First-principles data

- NbTaAsP (Pmm2): LDA (remark: doubtful: it includes the strain energy of another functional's geometry) formation energy per atom -0.87 eV/atom
- RbB3S5 (P1): AM05 formation energy per atom -0.75 eV/atom
- Al3Pt4Ge (Pm): HSE06 (remark: doubtful: it relaxed to a cell whose proportions differ from the given one's by over 8%) formation energy per atom -1.00 eV/atom
- GaCu2Ag (P4/mmm): HSE06 (remark: doubtful: it relaxed to a cell whose proportions differ from the given one's by over 8%) formation energy per atom -0.04 eV/atom
- Al3IrRh2 (P4/mmm): LAK formation energy per atom -1.12 eV/atom
- Zr4BN3 (Pm-3m): r2SCAN formation energy per atom -1.67 eV/atom
- La3CuO6 (P2/m): r2SCAN formation energy per atom -2.97 eV/atom
- AlYLaCd (F-43m): AM05 formation energy per atom -0.34 eV/atom
- Cu2Al3 (P-3m1): HSE06 formation energy per atom -0.17 eV/atom
- KAg2BiCl6 (R-3): r2SCAN formation energy per atom -1.18 eV/atom
- Mo3Ta (Fm-3m): MS0 formation energy per atom -0.12 eV/atom
- AlGaMgSe3Te (P1): LDA (remark: doubtful: it includes the strain energy of another functional's geometry) formation energy per atom -0.75 eV/atom
- Zn3MoTi2 (P4/mmm): AM05 (remark: doubtful: it includes the strain energy of another functional's geometry) formation energy per atom -0.12 eV/atom
- AlHfC2 (P4/mmm): MS0 formation energy per atom -0.04 eV/atom
- Ir2LaB2C (I4/mmm): r²SCAN+rVV10 formation energy per atom -0.65 eV/atom
- Rh3Ir (Pmmm): PET-OMAD-S (machine-learned potential) formation energy per atom -0.02 eV/atom